## PdLaSiN (space group P4/nmm, no. 129)
PBEsol+DMFT results
largest paramagnetic-state d-shell local moment at long times: 0.023 μ_B
largest instantaneous d-shell magnetic moment: 0.750 μ_B
QP mass enhancement: 1.008

## W<sub>5</sub>MnSi<sub>2</sub> (space group P-4m2, no. 115)
PBEsol+DMFT results
largest paramagnetic-state d-shell local moment at long times: 0.472 μ_B
largest instantaneous d-shell magnetic moment: 2.039 μ_B
QP mass enhancement: 1.203

## InRh<sub>3</sub> (space group I4/mmm, no. 139), in the Pd<sub>3</sub>In lattice
PBEsol+DMFT results
largest paramagnetic-state d-shell local moment at long times: 0.196 μ_B
largest instantaneous d-shell magnetic moment: 1.298 μ_B
QP mass enhancement: 1.258

## Sn<sub>8</sub>CoMn<sub>3</sub> (space group P422, no. 89)
PBEsol+DMFT results
largest paramagnetic-state d-shell local moment at long times: 3.363 μ_B
largest instantaneous d-shell magnetic moment: 3.538 μ_B

## Ti2W2C3 (space group C2/m)
PBEsol+DMFT results
largest paramagnetic-state d-shell local moment at long times: 0.000 μ_B
largest instantaneous d-shell magnetic moment: 1.527 μ_B
QP mass enhancement: 1.028

## Zn<sub>3</sub>Rh<sub>6</sub>NbHf<sub>2</sub> (space group Immm, no. 71), -2.25% uniaxial strain parallel to [010]
PBEsol+DMFT results
largest paramagnetic-state d-shell local moment at long times: 0.063 μ_B
largest instantaneous d-shell magnetic moment: 1.680 μ_B
QP mass enhancement: 1.088

## Ti2WMoS2Se6 (space group Pmm2), +1% biaxial strain in the (010) plane
PBEsol+DMFT results
largest paramagnetic-state d-shell local moment at long times: 0.247 μ_B
largest instantaneous d-shell magnetic moment: 1.771 μ_B
QP mass enhancement: 1.095

## NiPt<sub>2</sub>Cr (space group P4/mmm, no. 123)
PBEsol+DMFT results
largest paramagnetic-state d-shell local moment at long times: 3.315 μ_B
largest instantaneous d-shell magnetic moment: 3.609 μ_B

## SnTi<sub>3</sub>C (space group Pm-3m, no. 221)
PBEsol+DMFT results
largest paramagnetic-state d-shell local moment at long times: 0.249 μ_B
largest instantaneous d-shell magnetic moment: 1.629 μ_B
QP mass enhancement: 1.283

## Cu<sub>8</sub>Co (space group I4/mmm, no. 139)
PBEsol+DMFT results
largest paramagnetic-state d-shell local moment at long times: 1.250 μ_B
largest instantaneous d-shell magnetic moment: 1.677 μ_B
QP mass enhancement: 3.142

## WHfMoO6 (space group #149)
PBEsol+DMFT results
largest paramagnetic-state d-shell local moment at long times: 1.632 μ_B
largest instantaneous d-shell magnetic moment: 2.199 μ_B
QP mass enhancement: 2.636

## kotulskite (PdTe) (space group P63/mmc)
PBEsol+DMFT results
largest paramagnetic-state d-shell local moment at long times: 0.032 μ_B
largest instantaneous d-shell magnetic moment: 0.747 μ_B
QP mass enhancement: 1.032

## YFe2Ga2C (space group P4/mmm)
PBEsol+DMFT results
largest paramagnetic-state d-shell local moment at long times: 0.437 μ_B
largest instantaneous d-shell magnetic moment: 1.784 μ_B
QP mass enhancement: 1.423

## TaRhRu2 (space group I-4m2), on the lattice of TaRhCu2
PBEsol+DMFT results
largest paramagnetic-state d-shell local moment at long times: 0.109 μ_B
largest instantaneous d-shell magnetic moment: 1.529 μ_B
QP mass enhancement: 1.136

## PdCoRuW (space group Pmmm, no. 47)
PBEsol+DMFT results
largest paramagnetic-state d-shell local moment at long times: 0.511 μ_B
largest instantaneous d-shell magnetic moment: 1.537 μ_B
QP mass enhancement: 1.670

## Ni<sub>2</sub>LuLa<sub>2</sub> (space group Cmmm, no. 65)
PBEsol+DMFT results
largest paramagnetic-state d-shell local moment at long times: 0.039 μ_B
largest instantaneous d-shell magnetic moment: 1.000 μ_B
QP mass enhancement: 1.088

## InCoSc<sub>2</sub> (space group P4/mmm, no. 123)
PBEsol+DMFT results
largest paramagnetic-state d-shell local moment at long times: 0.601 μ_B
largest instantaneous d-shell magnetic moment: 1.526 μ_B
QP mass enhancement: 1.788

## Mg2LaScMn4Al2 (space group C222)
PBEsol+DMFT results
largest paramagnetic-state d-shell local moment at long times: 1.668 μ_B
largest instantaneous d-shell magnetic moment: 2.505 μ_B
QP mass enhancement: 2.801

## Be<sub>3</sub>Fe (space group P4/mmm, no. 123), under uniaxial strain of +1.6% in the [110] direction, other dimensions fixed
PBEsol+DMFT results
remark: not the ground state
largest paramagnetic-state d-shell local moment at long times: 0.820 μ_B
largest instantaneous d-shell magnetic moment: 1.690 μ_B
QP mass enhancement: 2.433

## SnRhHfLi (space group F-43m, no. 216)
PBEsol+DMFT results
largest paramagnetic-state d-shell local moment at long times: 0.035 μ_B
largest instantaneous d-shell magnetic moment: 1.185 μ_B

## half-Heusler ScPdBi (space group F-43m)
PBEsol+DMFT results
largest paramagnetic-state d-shell local moment at long times: 0.007 μ_B
largest instantaneous d-shell magnetic moment: 0.708 μ_B

## NiPt<sub>2</sub>Ba (space group R-3m, no. 166)
PBEsol+DMFT results
largest paramagnetic-state d-shell local moment at long times: 0.281 μ_B
largest instantaneous d-shell magnetic moment: 1.022 μ_B
QP mass enhancement: 1.442

## VTaHf<sub>2</sub>C<sub>4</sub> (space group I4/mmm, no. 139)
PBEsol+DMFT results
largest paramagnetic-state d-shell local moment at long times: 0.367 μ_B
largest instantaneous d-shell magnetic moment: 1.814 μ_B
QP mass enhancement: 1.232

## Al<sub>3</sub>NiPtCo (space group P4mm, no. 99)
PBEsol+DMFT results
largest paramagnetic-state d-shell local moment at long times: 0.186 μ_B
largest instantaneous d-shell magnetic moment: 1.330 μ_B
QP mass enhancement: 1.222